We ran DFT (r2SCAN) on C1 Co1 Y2 Zn1 in P4/mmm and found that its number of 2p electrons per carbon atom in filled states is 3.4 and its C 2p-band center vs. E_F (occupied states) is -3.56 eV.